ZrF₄ on Al-terminated ZrAl₃(110) with the ZrAl₃-type (D0₂₃) structure; detailed balance with unit sticking on rev-vdW-DF2 (remark: this method missed its lab check on binding energies); log10 of the desorption rate constant in s⁻¹ (200 °C): -4.8; log10 of the desorption rate constant in s⁻¹ (300 °C): -0.9; log10 of the desorption rate constant in s⁻¹ (400 °C): 1.8
hydroxylated monoclinic HfO2(001), with 7.6 bridging OH per nm², O atom (bonded to C, and to Hf of the surface) of intact adsorbed acetic acid, coverage 0.95 per nm²; r2SCAN ΔSCF on r2SCAN+rVV10 geometries (remark: not checked against measurements; at best metastable, as a reacted form is lower); core-level O 1s binding-energy shift (relative to O bonded to C in gaseous AcOH): -0.33 eV; initial-state part of the O 1s shift (relative to O bonded to C in gaseous AcOH): 1.29 eV; final-state (screening) part of the O 1s shift (relative to O bonded to C in gaseous AcOH): -1.62 eV
Ni3Si (Pm-3m), Br trapped at a vacancy of Ni, Br next to 11 Ni and 1 Si, one Si atom moved from its own site to a site of Ni, including the vacancy's formation, Br taken from HBr with release of H2, removed Ni referred to the pure element; DFT (r2SCAN) (remark: not checked against measurements); solution energy (without zero-point energy): 5.34 eV; solution energy (with zero-point energy): 5.34 eV
β-Ga₂O₃(100) slab in vacuum (6 cation layers, bulk space group C2/m), indexed on a 12.2 × 3.0 × 5.8 Å cell, 2×1 cell, bare, doped with 1 Sc for Ga per 35 Å² cell, dopants in the outermost cation layer; r2SCAN on r2SCAN+rVV10 geometries (remark: the same calculation in r2SCAN+rVV10 missed its lab check); segregation energy from the film's middle (negative if favorable): -0.200 eV per Sc
gas-phase dissociative ionization e⁻ + Y(NH2)(NEtMe)2 → Y(NH2)(NEtMe) + NEtMe⁺ (rearranged) + 2 e⁻; ωB97M-V//ωB97X-D3(BJ) (remark: not checked against measurements); thermochemical threshold energy at 0 K: 8.79 eV
gaseous In(OH)(Me-amd)2, name: bis(N,N'-dimethylacetamidinato)(hydroxo)indium; PBE0-D3(BJ)//ωB97X-D3(BJ) (remark: not checked against measurements); vertical ionization energy: 7.12 eV; adiabatic ionization energy: 6.88 eV; adiabatic electron affinity (the anion is rearranged): 0.08 eV; anion vertical detachment energy (the anion is rearranged): 2.38 eV
nitrogen dangling bond with three Al neighbours plus an added F atom, near the interface of an Al₂O₃ on Al₀.₂₅Ga₀.₇₅N(0001) stack, 1.3 Å into the Al0.25Ga0.75N from interface 2, the N face, (000-1), of Al0.25Ga0.75N against Al2O3; DFT (r2SCAN) (remark: one site in one model; the site was built around H, so may be tight; a lower structure may be missing; the passivant doesn't stay bonded at the defect; the defect moves or rebonds away from this site; not checked against measurements); binding energy (positive if bound) relative to interstitial F 5.1 Å into the Al0.25Ga0.75N (Fermi level at mid-gap of Al0.25Ga0.75N): 1.59 eV; binding energy (positive if bound) relative to interstitial F 5.1 Å into the Al0.25Ga0.75N (Fermi level at the CBM of Al0.25Ga0.75N): 1.56 eV
V_O near the a-SiO₂/β-Ga₂O₃(2̄01) interface, 5.1 Å into the amorphous SiO2 from interface 1, total charge 0, reaction: Si-Si + HF → Si-F + H-Si; DFT (r2SCAN) (remark: one path at one site in one model; an end point may not be fully relaxed; not checked against measurements); forward barrier: 1.31 eV; reverse barrier: 2.97 eV; reaction energy (final less initial state): -1.65 eV
4H-SiC (P63mc), As on Si's site next to Mg on Si's site, 4H polytype, charge +1, spin 1, on the hexagonal site of Si and the quasi-cubic site of Si, about Cs symmetry, nucleus: Mg with 4 C at 2.07 to 2.13 Å, part of the defect, 2.13 Å from the atom with the most spin; hybrid DFT (HSE06) (remark: the isotropic part lacks core polarization); isotropic ²⁵Mg hyperfine coupling a: 8.93 MHz; axial ²⁵Mg hyperfine coupling b (A∥ = a + 2b): 1.84 MHz
reaction MoH2Cp2* → MoH2(cyclo[CCHCHCHCH])(Cp)* + H* on Si-terminated tetragonal MoSi2(112) precovered with 3.0 (Cp) per nm², 1.65 nm² cell; rev-vdW-DF2 (remark: this method missed its lab check on clean surfaces' barriers; the search may have missed a lower arrangement of the layer); activation barrier from the adsorbed reactant: 1.25 eV; energy of the transition state relative to the gas-phase reactant: 0.35 eV
initially bare CoSi2(111), ending in a Si-Co-Si trilayer, after adsorbing 12.8 N per nm², reaction N(g) → N(surface), 1.10 nm² cell; RPBE//r2SCAN+rVV10 (remark: not checked against measurements; a rebuilt layer, which a real surface needn't reach); mean reaction energy (from zero up to this coverage): -5.84 eV
rupture of the Si–Br bond in SiH₃-Br on reaction with F⁻ in aqueous medium, 3 further explicit waters, etchant at 1 mol/L, associative path; DLPNO-CCSD(T)/CBS//B3LYP-D4 plus ωB97M-V/SMD solvation (remark: this method missed its lab check; no saddle was found, so a constrained structure stands in for it); Gibbs energy of the second transition state relative to the separated reactants (Si-Br breaks, 25 °C): -35.2 kJ/mol